Computed values

| crystal | space group | case | functional | remark | electron effective mass [m0] | expt. |
|---|---|---|---|---|---|---|
| BaTiO₂S | Pmm2, no. 25 | - | r²SCAN | doubtful | 0.60 | - |
| Sc5InN6 | Cmmm | +1% biaxial strain in the (100) plane | r²SCAN | - | 0.31 | - |
| indium phosphate (InPO₄) | P3₁21, no. 152 | +3% [11̄00]/[112̄0] shear strain | GGA-PBEsol | - | 0.48 | - |
| indium fluoride (InF₃) | Pm3̄m, no. 221 | - | GGA-PBE | - | 0.41 | - |
| HfNiSi | F4̄3m, no. 216 | (001) plane strained biaxially by -3% | r²SCAN | - | 0.71 | - |
| Ca₂AuN | Fm3̄m, no. 225 | pressurized to 5 GPa | LAK | - | 0.18 | - |
| ordered Mg₀.₂₅Zn₀.₇₅O | Pm, no. 6 | +1.5% [100]/[001] shear strain | PBE+D3 | - | 0.21 | - |
| Pb₂ZrSnO₆ | P4mm, no. 99 | (100) plane strained biaxially by -1.5% | GGA-PBEsol | - | 0.33 | - |
| potassium bifluoride (KHF₂) | I4/mcm, no. 140 | +0.75% uniaxial strain parallel to [100] | r²SCAN | - | 0.57 | - |
| Zn3GaAlO6 | R3m | -3% uniaxial strain along [0001] | GGA-PBEsol | - | 0.23 | - |
| GeSi₂N₄ | Pm, no. 6 | +3% [010]/[100] shear strain | GGA-PBE | - | 0.41 | - |
| Ag₂GeS₃ | Cmc2₁, no. 36 | - | r²SCAN | - | 0.17 | - |
| ilmenite CdTiO3 | R-3 | - | GLLB-SC | - | 1.37 | - |
| ordered Hf₀.₂₅Ti₀.₇₅O₂ | C2/m, no. 12 | under uniaxial strain of +1.5% in the [001] direction, other dimensions fixed | GGA-PBE | doubtful | 0.99 | - |
| ordered W₀.₅Mo₀.₅SSe | P3m1, no. 156 | (0001) in-plane biaxial strain of +1.5%, no out-of-plane cell relaxation | optB86b-vdW | doubtful | 0.61 | - |
| PbSnBr₂I₂ | R3m, no. 160 | - | LDA | - | 0.33 | - |
| Rb₂SnAs₂ | Ibam, no. 72 | in the Cs₂SnAs₂ lattice | r²SCAN | - | 0.19 | - |
| SiGe | R-3m | +0.75% biaxial strain in the (0001) plane | PW91 | doubtful: the gap is so narrow that the bands may be inverted | 0.04 | - |
| Al₂B₃N₃P₂ | Cm, no. 8 | pressurized to 15 GPa | LDA | - | 0.45 | - |
| gallium vanadate (GaVO₄) | Cmmm, no. 65 | - | AM05 | - | 0.70 | - |
| Ba2ZrTiO6 | Amm2 | -1.5% biaxial strain in the (001) plane | rev-vdW-DF2 | - | 0.64 | - |
| ordered GeS₀.₂₅Se₀.₂₅Te₀.₅ | - | atomically thin sheet, in-plane strain: +2%, biaxial | GGA-PBE | - | 0.23 | - |
| cubic perovskite calcium stannate | - | pressurized to 1.5 GPa | GLLB-SC | - | 0.28 | - |
| PbAl₂ZrO₆ | R32, no. 155 | - | GGA-PBE | - | 1.37 | - |
| Sn2GeSiO8 | Pm | -3% biaxial strain in the (001) plane | GGA-PBEsol | - | 0.27 | - |
| 10H-zinc sulfide | - | -1% uniaxial strain parallel to [112̄0] | r²SCAN | - | 0.20 | unstrained ZnS (hexagonal (C6v)): electron mass = 0.28 m_e (single crystal) |
| ordered AgCl₀.₅I₀.₅ | R3̄m, no. 166 | - | GGA-PBEsol | doubtful: the gap is so narrow that the bands may be inverted | 0.18 | - |
| ordered MgSn₀.₅Si₀.₅O₃ | R3, no. 146 | -3% uniaxial strain parallel to [0001] | LDA | - | 0.39 | - |
| In2AlP2As | Imm2 | - | GGA-PBEsol | - | 0.08 | - |
| baddeleyite-type hafnium oxide | - | (100) plane strained biaxially by +3% | GGA-PBEsol | - | 1.16 | - |
| ordered In₀.₅Al₀.₅Sb | P3m1, no. 156 | under uniaxial strain of +2% in the [112̄0] direction, other dimensions fixed | GGA-PBEsol | doubtful: the gap is so narrow that the bands may be inverted | 0.03 | - |
| Sn₂ZrSiO₆ | Amm2, no. 38 | - | r²SCAN | - | 0.34 | - |